First-principles data

At the SevenNet-0+D3(BJ) (machine-learned potential) level, monoclinic Ga$_{2}$TaNbO$_{8}$ (#8) shows an energy of formation of -2.4 eV per atom.
According to MACE-MPA-0+D3(BJ) (machine-learned potential), trigonal AlPSiSe (#156) has an energy of formation of -0.4 eV per atom.
According to GGA-PBEsol, rhombohedral CaYAsS (#160) has an energy of formation of -1.8 eV per atom.
According to WC, cubic NbRuFe$_{4}$ (#216) (remark: doubtful: it includes the strain energy of another functional's geometry) has an energy of formation of 0.0 eV per atom.
According to r2SCAN+rVV10, orthorhombic SrAg$_{2}$GaGe (#44) (remark: doubtful: it includes the strain energy of another functional's geometry) has an energy of formation of -0.3 eV per atom.
According to r2SCAN-L, WC-type ZrSe (#187) has an energy of formation of -1.4 eV per atom.
In experiments on Ga2O3 (C2/m), the formation enthalpy is -260.3 kcal/mol (β, 298 K). At the PBEsol+D3(BJ) level, β-Ga$_{2}$O$_{3}$ (#12) (remark: doubtful: it includes the strain energy of another functional's geometry) shows an energy of formation of -1.9 eV per atom.
At the GGA-PBEsol level, cubic CaHfF$_{6}$ shows an energy of formation of -3.9 eV per atom.
At the LDA level, trigonal AlGa$_{3}$N$_{2}$As$_{2}$ (#156) shows an energy of formation of -0.3 eV per atom.
At the PET-MAD-S 1.6 (machine-learned potential) level, orthorhombic KAuSe (#62) shows an energy of formation of -0.8 eV per atom.
At the SevenNet-l3i5 (machine-learned potential) level, monoclinic NaLi$_{2}$TaO$_{4}$ (#12) shows an energy of formation of -2.4 eV per atom.
At the r²SCAN level, monoclinic In$_{4}$SiGe$_{3}$P$_{4}$ (#8) shows an energy of formation of -0.2 eV per atom.